Within the study of doping limits (r2SCAN+rVV10, against HSE06's band edges), cubic BiK$_{3}$Te$_{3}$ (P2$_{1}$3, cubic) is found to have an E$_{F}$ − E$_{V}$ at the p-type doping limit of 0.47 eV and an n-type dopability limit below the conduction-band minimum (CBM) of 0.33 eV. Within the study of doping limits (r2SCAN+rVV10, against HSE06's band edges), tetragonal Ga$_{2}$CuAsTe$_{2}$ (I$\bar{4}$m2, tetragonal) is found to have an E$_{F}$ − E$_{V}$ at the p-type doping limit of -0.37 eV and an n-type dopability limit below the conduction-band minimum (CBM) of 0.39 eV. tetragonal BeZn$_{3}$Se$_{4}$ (I$\bar{4}$2m, tetragonal) was studied in the study of doping limits (r2SCAN, against HSE06's band edges), where its E$_{F}$ − E$_{V}$ at the p-type doping limit equals -0.46 eV and its n-type dopability limit below the conduction-band minimum (CBM) equals 0.35 eV. Within the study of doping limits (r2SCAN, against HSE06's band edges), orthorhombic CdMg$_{2}$O$_{3}$ (Immm, orthorhombic) is found to have an E$_{F}$ − E$_{V}$ at the p-type doping limit of 0.30 eV and an n-type dopability limit below the conduction-band minimum (CBM) of 0.33 eV. triclinic SnIn$_{14}$MgO$_{24}$ (P$\bar{1}$, triclinic) was studied in the study of doping limits (r2SCAN, against HSE06's band edges), where its E$_{F}$ − E$_{V}$ at the p-type doping limit equals 2.40 eV and its n-type dopability limit below the conduction-band minimum (CBM) equals -0.76 eV. Within the study of doping limits (r2SCAN, against HSE06's band edges), tetragonal SnTi$_{2}$O$_{6}$ (P4$_{2}$/mnm, tetragonal) is found to have an E$_{F}$ − E$_{V}$ at the p-type doping limit of 1.26 eV and an n-type dopability limit below the conduction-band minimum (CBM) of -0.03 eV. sphalerite-type cadmium telluride was studied in the study of doping limits (r2SCAN+rVV10, against HSE06's band edges), where its E$_{F}$ − E$_{V}$ at the p-type doping limit equals -0.25 eV, its n-type dopability limit below the conduction-band minimum (CBM) equals -0.28 eV and its larger of the n-type and p-type doping limits equals -0.25 eV. Within the study of doping limits (r2SCAN, against HSE06's band edges), monoclinic Ga$_{4}$In$_{2}$O$_{9}$ (C2/m, monoclinic) is found to have an E$_{F}$ − E$_{V}$ at the p-type doping limit of 0.84 eV, an n-type dopability limit below the conduction-band minimum (CBM) of -1.46 eV and a lower of the two doping limits, each measured into the gap from its band edge of -1.46 eV. tetragonal ordered CdTe$_{0.75}$Se$_{0.25}$ (I$\bar{4}$2m, tetragonal) was studied in the study of doping limits (r2SCAN+rVV10, against HSE06's band edges), where its E$_{F}$ − E$_{V}$ at the p-type doping limit equals -0.21 eV and its n-type dopability limit below the conduction-band minimum (CBM) equals -0.46 eV. orthorhombic CsSnI$_{3}$ (cesium tin iodide) (Pnma, orthorhombic) was studied in the study of doping limits (r2SCAN, against HSE06's band edges), where its E$_{F}$ − E$_{V}$ at the p-type doping limit equals 0.16 eV. Within the study of doping limits (r2SCAN, against HSE06's band edges), rhombohedral ZnNdAsO (R$\bar{3}$m, rhombohedral) is found to have an E$_{F}$ − E$_{V}$ at the p-type doping limit of -0.97 eV, an n-type dopability limit below the conduction-band minimum (CBM) of 0.59 eV and a lower of the two doping limits, each measured into the gap from its band edge of -0.97 eV. orthorhombic Zn$_{2}$MgTe$_{3}$ (Imm2, orthorhombic) was studied in the study of doping limits (r2SCAN, against HSE06's band edges), where its E$_{F}$ − E$_{V}$ at the p-type doping limit equals -0.22 eV, its n-type dopability limit below the conduction-band minimum (CBM) equals 0.36 eV and its lower of the two doping limits, each measured into the gap from its band edge equals -0.22 eV.